Simulation summary

Q: What does harmonic transition-state theory on rev-vdW-DF2 give for the reaction Mo(C6H6)2* → Mo(C6H6)* + C6H6* on Si-terminated tetragonal MoSi2(112) precovered with 15.7 Si per nm² (slab area 1.65 × 10⁻¹⁴ cm² per cell) (remark: this method missed its lab check on clean surfaces' barriers; the search may have missed a lower arrangement of the layer; the layer is metastable; the path may rise further; only an estimate, as no saddle converged; may be too fast, as any rise to the separated fragments isn't counted)?
A: The decadic logarithm of the forward rate coefficient in s⁻¹ at 200 °C is 8.3, the decadic logarithm of the forward rate coefficient in s⁻¹ at 300 °C is 8.9, the decadic logarithm of the forward rate coefficient in s⁻¹ at 400 °C is 9.3 and the log10 of the reaction probability per gas-surface collision at 300 °C is 0.0.

Task: estimate the DFT-r2SCAN result for one impact of a neutral 5 eV F atom on bare TiN(100) slab (incident along the normal, aimed at a point 0.1 Å from the highest Ti atom, on a line that passes 0.10 Å from Ti 0.2 Å below the top and 0.10 Å from N 2.2 Å below the top, slab at 0 K, at the moment of the greatest force on the projectile) (remark: not checked against measurements; one trajectory, not a mean).
Answer: P.E. w.r.t. the resting slab and a non-interacting projectile 3.87 eV